First-principles data

- Al(CH3)2Cl(ads) on (Al,Sc)-terminated Al3Sc(111) with Cl preadsorbed at 8.6 nm⁻², surface cell area 1.16 nm²: r2SCAN+rVV10//rev-vdW-DF2 (remark: the same calculation in rev-vdW-DF2 missed its lab check on clean surfaces; an adsorbed state may be short-lived; it binds differently on the clean surface) coverage-induced change in adsorption energy from the clean surface (positive if weaker) 1.10 eV
- Σ7(321)[-111] symmetric tilt GB of CsCl-type RuAl with Co replacing Al, 1.0 at/nm² of solute: LDA + Landauer transport (remark: the same calculation in r2SCAN missed its lab check on pure metals' clean boundaries; what a magnetic solute adds depends strongly on the functional; may not be converged) specific resistance for spin-up electrons 2.02 fΩ m², spin-down channel area-specific resistance 2.05 fΩ m²
- organosilicate glass (SiCOH) with CH2 as a quarter of its bridges (modelled as Si32C16O48H32), reaction Si-C + CH3OH → Si-OCH3 + H-C of one molecule with one Si-C bond, at one 1.86 Å bond picked for a low transition state, with the attacked Si bonded to 3 O and 1 C, and the leaving C to 2 H and 2 Si at angles of 110°, 110° and 112° to the bond: PBE0-D3(BJ) on r2SCAN+rVV10 geometries (remark: the same calculation in r2SCAN+rVV10 missed its lab check on reaction energies; the glass is a bond-switching model) reaction energy relative to the gas-phase molecule and the pristine glass (negative = exothermic) -0.79 eV
- heterostructure of SiO2 on 4H-SiC with (1-100) substrate orientation, C atom (bonded to 4 Si at 1.86 to 2.03 Å; 2.9 Å from the defect's centre; 1.0 Å into the 4H-SiC from the interface) at interstitial H (charge -1; 1.2 Å into the amorphous SiO2 from the interface) in a stack: DFT-HSE06 (remark: one small model of the interface; its carriers may lie in a trap of the stack's own; atoms move off their sites; the H stays a proton, with its electrons on the stack's own atoms) IAO atomic charge of carbon in the electronic ground state -1.12 e
- the second transition state in the aqueous oxidation of the Si-Si bond of SiH2F-SiH3 (a cluster model of silicon) by ClO⁻, 3 further explicit waters, etchant at 1 mol/L, multistep oxidation; at this point: Si-O forms, Si-Si breaks and O-Cl breaks: B3LYP-D4/C-PCM Si(central)–Si(leaving) bond length 2.453 Å, imaginary frequency magnitude 380 cm^-1
- anatase (O2Ti), Mg_Ti center, total spin moment of 2 μB in the +2 charge state and 1 μB in the +1 charge state: DFT-r2SCAN (remark: the same atoms are lower as another defect; one charge would lose its carrier to a band; such values missed their lab check) energy of the effective phonon mode at charge +2, 1D configuration coordinate for the +2/+1 transition 32 meV, E(q = +1, R_eq of q = +2) − E(q = +1, R_eq of q = +1) 1.04 eV, Huang-Rhys parameter for charge state +1, from the relaxed geometry of charge state +2 20, energy of the effective phonon mode at charge +1, 1D configuration coordinate for the +2/+1 transition 45 meV, emission bandwidth at 0 K for electron capture by a center of charge +2 0.61 eV
- amorphous indium gallium zinc oxide with an atomic ratio of In:Ga:Zn = 4:1:1, In atom (neighbours O at 2.13, 2.13, 2.18, 2.21 and 2.23 Å; H at 1.86 Å; nearest metal Ga at 3.13 Å; 1.86 Å from the defect) at an O vacancy with one H 4.1 Å away (charge -1; as H on metal; the missing O was bonded to 3 In and 1 Ga; the metals nearest to the vacant site are In at 1.6 Å, In at 1.7 Å, In at 2.5 Å, In at 3.3 Å and In at 3.4 Å): DFT-r2SCAN (remark: not checked against measurements; a learned potential made the glass; it may ionize in a larger cell; metals trap two of the electrons, and in HSE06 such forms are almost never as stable as charge +1; without the cell's charged background, about 0.2 eV higher per unit of positive charge; with the core hole its sign may differ) initial-state In 1s core-level shift (CLS) from the mean In binding energy in the defect-free film -0.05 eV, initial-state indium 1s core-electron binding energy minus that of the same atom without the defect 0.07 eV
- hydroxylated α-cristobalite SiO2(101) (single silanols, 4.9 OH/nm²), reaction Al-O-H* + InMe3 → Al-O-InMe2* + CH4 (next cycle's ligand exchange; following O-H* + AlMe3 → O-AlMe2* + CH4 and then O-AlMe2* + H2O → O-AlMe(OH)* + CH4 and then O-AlMe(OH)* + H2O → O-Al(OH)2* + CH4; the grafted Al is bonded to one O and one OH of the surface), 1.63 nm² supercell: RPBE//r2SCAN+rVV10 (remark: r2SCAN+rVV10 missed its lab check on barriers; the reference surface relaxed to a lower form; the starting fragment isn't quite the equation's) energy barrier relative to the adsorbed reactants 0.46 eV, E(TS) − E(separated reactants) 0.22 eV, reverse barrier from the adsorbed products 1.76 eV
- amorphous oxide of Ga and Zn in the atomic ratio 5:1, Ga atom (bonded to 5 O; 3.66 Å from the defect) at an O vacancy holding two H (charge +2; as one H on metal and a hydroxyl; the missing O was bonded to 3 Ga; nearest metals Ga at 1.8 Å, Ga at 2.0 Å, Ga at 2.2 Å, Ga at 3.1 Å and Zn at 3.6 Å): DFT-r2SCAN (remark: not checked against measurements; a learned potential made the glass; without the cell's charged background, about 0.2 eV higher per unit of positive charge; with the core hole its sign may differ) initial-state Ga 1s core-level shift (CLS) from the mean Ga binding energy in the defect-free film 0.41 eV, initial-state gallium 1s core-electron binding energy minus that of the same atom without the defect 0.09 eV
- the gas-phase dissociative ionization e⁻ + BBr3(NHMe2) → BBr2(NHMe2) + Br⁺ + 2 e⁻: r2SCAN-D4//ωB97X-D3(BJ) (remark: not checked against measurements) minimum energy thermochemically required for the reaction at 0 K 15.77 eV
- clean (100) facet of ZrN, ordered monolayer of the carboxylic acid C5H10O2 (R-COOH → RCOO* + ½ H2, R = butyl), molecules packed at 4.77 per nm², 1 to a cell: rev-vdW-DF2 (remark: this kind of calculation missed its lab check; such tilts were far too large) cant angle of the chains from the surface normal 35 degrees
- Y interstitial in a-TiO2, q = +3, cell-to-cell mean: DD-PBE0 on r2SCAN geometries (remark: not checked against measurements; a learned potential made the glass; a lower path may be missing) E_m for migration 10 Å away from the lowest-energy site 3.28 eV
- Mo2C (space group Pbcn), Y migration by the vacancy mechanism, on Mo's site, paired with a vacancy of Mo, axes a < c < b: optB86b-vdW on r2SCAN geometries (remark: not checked against measurements) binding energy of the solute–vacancy pair (positive values mean binding) 1.11 eV
- amorphous In-Zn oxide (In:Zn = 1:3), O atom (bonded to 1 In and 3 Zn; 3.31 Å from the defect) at an O vacancy holding one H (charge +1; as H on metal; the missing O was bonded to 1 In and 3 Zn; nearest metals Zn at 1.8 Å, In at 2.1 Å, Zn at 2.5 Å, Zn at 2.6 Å and Zn at 2.9 Å): LAK on r2SCAN geometries (remark: such values missed their lab check; a learned potential made the glass) C_Q (e²qQ/h) of ¹⁷O -0.81 MHz
- gaseous SiBr(NMe2)3, name: bromotris(dimethylamino)silane: binary-encounter-Bethe (BEB) theory on G0W0 levels//ωB97X-D3(BJ) (remark: this method missed its lab check) peak electron-impact TICS 33.3 Å²
- β-Si3N4 (space group P63/m), interstitial Ta, net spin 1 μB at charge 0 and 0 μB at charge -1, in a metastable form at charge -1: DD-r2SCAN + one-dimensional multiphonon theory with HSE06 coupling (remark: one charge is never the lowest (negative U); other routes probably dominate; such values missed their lab check badly, and real capture can be far faster) electron-capture cross section of the 0 charge state at 300 K, direct multiphonon process 5.3e-20 cm²
- aqueous oxidation of the Si-Sb bond of SiF3-SbH2 (a cluster model of antimony-doped silicon) by H2O2, 3 additional explicit water molecules, 1 M etchant, stepwise oxidation: ωB97M-V/SMD//B3LYP-D4 (remark: this method missed its lab check) free energy of the pre-reaction complex with respect to the isolated reactants at 25 °C 29.9 kJ/mol, Gibbs energy of activation for TS1 measured from the separated reactants (Si-O formation and H transfer, 25 °C) 38.0 kJ/mol, free energy of the adduct intermediate relative to the isolated reactants at 25 °C 33.9 kJ/mol, Gibbs free energy of TS2 (Sb–O bond formation, Si–Sb and O–O bond cleavage, H transfer) relative to the separated reactants at 25 °C 60.1 kJ/mol, G_rel of the product complex (25 °C, reference: infinitely separated reactants) -420.4 kJ/mol
- NH2/OH/NH-terminated a-Si2N2O (1.7, 3.4 and 3.4 groups/nm², respectively), etch step (*N)(*O)2SiF + HF(g) + NH3(g) → (*N)(*O)SiF2 + *OH + NH3(g) (HF breaking the Si-O back bond, with NH3 as the proton's relay), Si bound before reaction to one F (1.59 Å), two O (1.62 and 1.62 Å) and one N (1.70 Å), of which the 1.62 Å bond breaks, 1.18 nm² in-plane cell: r2SCAN+rVV10 (remark: a proton is already shared or passed in the adsorbed state; one patch of a glass that a learned potential made; one site of one small amorphous model; the saddle covers only a later part of the step; the surface is metastable, as it has a lower form) zero-point contribution to the activation barrier measured from the adsorbed reactant -0.02 eV
- clean (100) facet of TiN, ordered monolayer of the sulfonic acid C6H6O3S (R-SO3H → RSO3* + ½ H2, R = phenyl), molecules packed at 3.74 per nm², 1 to a cell: r2SCAN+rVV10 on rev-vdW-DF2 geometries (remark: this kind of calculation missed its lab check; such changes were mostly too negative) work function change upon coating 0.60 eV
- the aqueous cleavage of the Al-O bond of AlF2(H2O)-OAl(OH)2(H2O) (a cluster model of Al2O3) by HF2⁻, 3 further explicit waters, etchant at 1 mol/L, a path on which the metal first binds the new group: ωB97M-V/C-PCM//B3LYP-D4 (remark: this method missed its lab check; the change with temperature is unreliable; the metal has fewer neighbors than in many solids, so may react far more easily than its film; the metal may hold too few waters; ωB97M-V's barriers on metals are below measured ones; forms with a further bridge, which can be much lower, were left out) log10 of the per-bond transition state theory rate in s⁻¹ at 80 °C in 1 M etchant 7.5
- aqueous cleavage of the Si-N bond of Si(OPO(OH)2)(OH)2-NHSiH3 (a cluster model of nitride in phosphoric acid) by H2PO4⁻, 3 additional explicit water molecules, 1 M etchant, associative mechanism: PBE0-D3(BJ)/SMD//B3LYP-D4 (remark: this method missed its lab check) free energy of the pre-reaction complex with respect to the isolated reactants at 25 °C -46.4 kJ/mol, relative Gibbs energy of TS1 (Si-O formation, 25 °C, separated reactants taken as zero) -7.4 kJ/mol, free energy of the adduct intermediate relative to the isolated reactants at 25 °C -43.7 kJ/mol, Gibbs energy at 25 °C of the second transition state, where the silicon–nitrogen bond breaks, referenced to infinitely separated reactants -33.1 kJ/mol, G_rel of the product complex (25 °C, reference: infinitely separated reactants) -78.0 kJ/mol
- amorphous oxide of In and Zn in the atomic ratio 1:1, In atom (bonded to 5 O and 1 H; to 6 O without the defect; 1.96 Å from the defect) at an O vacancy holding one H (charge +1; as H on metal; the missing O was bonded to 3 In; nearest metals In at 1.9 Å, In at 2.3 Å, In at 2.6 Å, Zn at 3.3 Å and Zn at 3.3 Å): DFT-r2SCAN (remark: not checked against measurements; a learned potential made the glass; includes a lasting rearrangement of the glass; without the cell's charged background, about 0.2 eV higher per unit of positive charge; with the core hole its sign may differ) initial-state In 1s core-level shift (CLS) from the mean In binding energy in the defect-free film 0.07 eV, initial-state indium 1s core-electron binding energy minus that of the same atom without the defect 0.24 eV
- aqueous [Ce(C2O4)(OH)(H2O)5]⁺ ion, square antiprismatic, singlet, ligand bound by 2 carboxyl O; ligand, in any protonation state: oxalate: B3LYP-D4/C-PCM with no outer waters maximum harmonic vibrational wavenumber 3832 cm^-1
- amorphous In-Zn oxide (In:Zn = 2:1), 14 O atoms (those within 4 Å of the defect) at an O vacancy (charge +2; the missing O was bonded to 3 In and 1 Zn; nearest metals Zn at 2.0 Å, In at 2.4 Å, In at 2.5 Å, In at 2.6 Å and In at 3.3 Å): DFT-r2SCAN (remark: not checked against measurements; a learned potential made the glass; without the cell's charged background, about 0.2 eV higher per unit of positive charge) mean initial-state ΔE_B(O 1s) relative to the same atoms with no defect 0.30 eV
- C2H2/RhAl(110) adsorption system (Al/Rh-terminated, 15.8 Al/nm² preadsorbed), surface cell area 1.01 nm²: rev-vdW-DF2 (remark: this method missed its lab check on clean surfaces; the surface itself rearranges) adsorption energy ΔE_ads (exothermic negative) -1.98 eV, coverage-induced change in adsorption energy from the clean surface (positive if weaker) 0.40 eV
- OsSi (space group Pm-3m, #221), freestanding 0.42-nm-thick (111)-oriented thin film, 5 atomic planes, both outermost planes Si, [1-21] transport at 300 K: PBEsol + non-self-consistent spin-orbit coupling on rescaled r2SCAN geometries (remark: not checked against measurements) ballistic conductance per unit width at E − E_F = -0.2 eV 3.18 G₀/nm, ballistic conductance per unit width at E − E_F = -0.1 eV 3.90 G₀/nm, ballistic conductance per unit width at E − E_F = +0.1 eV 4.08 G₀/nm, ballistic conductance per unit width at E − E_F = +0.2 eV 3.50 G₀/nm
- Re (space group P63/mmc), free-standing 1.19 nm thick (10-10) film, 10 atomic layers, both faces Re-terminated and cut 0.80 Å above the next layer: RPBE on rescaled r2SCAN geometries (remark: not checked against measurements) energy per atom relative to the bulk crystal at 0 K 0.420 eV per atom, excess energy per unit nominal surface area at 0 K 2.69 J/m²
- AsB (space group F-43m, #216), Cd_B at the As core of the 30° Shockley partial dislocation, Burgers vector 1/6⟨112⟩, line along ⟨110⟩, glide plane (111), core structure: glide set, with its core atoms paired along the line, one defect per 13.5 Å of line: HSE06 on r2SCAN geometries (remark: the same calculation in r2SCAN missed its lab check in Si) E_b to the dislocation (q = 0, E_b > 0 attractive) 1.67 eV
- cubic CdTe, V_Cd-Na_Cd associate, charge -1, atom: Cd with 3 Te at 2.76 to 2.78 Å, 5.1 Å from the defect: DFT-r2SCAN net Bader charge on Cd in the ground state 0.57 e, Bader charge difference Δq of Cd (defective minus pristine crystal) -0.04 e
- monoclinic HfO2 (space group P21/c), Ti on Hf's site next to interstitial Li, in its lowest form at each charge: DFT-HSE06 (remark: the supercell may bias an open shell's anisotropy; not checked against measurements) E_f(strained) − E_f(unstrained) for q = -1 at E_F = E_VBM, hydrostatic ΔV/V_0 = -1.5% 74 meV, E_f(strained) − E_f(unstrained) for q = -1 at E_F = E_VBM, hydrostatic ΔV/V_0 = +1.5% -57 meV, formation enthalpy change of the defect in charge state -1 with -2% equibiaxial strain in the (001) plane, Fermi energy at the valence-band edge 195 meV, formation enthalpy change of the defect in charge state -1 with +2% equibiaxial strain in the (001) plane, Fermi energy at the valence-band edge -175 meV, strain-induced shift in formation energy for charge state q = -1 with E_F at the valence band maximum, uniaxial stress along [100], ε = -1% 79 meV, strain-induced shift in formation energy for charge state q = -1 with E_F at the valence band maximum, uniaxial stress along [100], ε = +1% -80 meV
- a shorted capacitor of polar (Pca21) Hf0.5Zr0.5O2 (111) between Ru(0001) electrodes, 6 cation planes thick, ordered alloy, hcp Ru strained to fit the film, abrupt single-domain model, polarization counted from cubic fluorite, with Sc in place of all the outermost cations and 1/2 O removed for each outermost cation at its top interface, polarized away from the top interface: TASK on r2SCAN+rVV10 geometries (remark: not checked against measurements) change in electron barrier height at the top interface relative to the stoichiometric interface 0.36 eV
- Cu3 cluster adsorbed on the clean (001) surface of monoclinic WO3, adsorbed without reacting with the surface: r2SCAN+rVV10 (remark: this method missed its lab check) heaped or upright minus flat-lying energy difference 0.80 eV